Q: What does HSE06 give for Mg3Cd3STe5 [P3m1]?
A: The calculated widest gap near the Fermi level is 1.444 eV and the calculated gap between filled and empty levels is 1.444 eV.

Task: estimate the HSE06 result for P incorporated on the C sublattice (P_C) in trigonal silver fulminate (AgNCO) [R3̄, No. 148] (substitution level 1/6) (remark: doubtful: a missing or small moment may come from starting with too little spin, or none).
Answer: calculated widest gap near the Fermi level 1.426 eV, calculated gap between filled and empty levels 0.000 eV, net spin moment of the cell 0.000 μB and largest spin moment on one atom 0.000 μB

Q: What does DD-r²SCANH+SOC give for a neutral In-on-Sc antisite defect (In_Sc) (site 2 of 2) in orthorhombic Sc₂InAl₂N₅ [Imm2, No. 44] (50-atom simulation cell)?
A: The calculated widest gap near the Fermi level is 3.018 eV and the calculated gap between filled and empty levels is 3.018 eV.

Task: estimate the PBEsol0 result for monoclinic Rb₃KCu₂P₂ [Pm, No. 6].
Answer: calculated widest gap near the Fermi level 2.608 eV and calculated gap between filled and empty levels 2.608 eV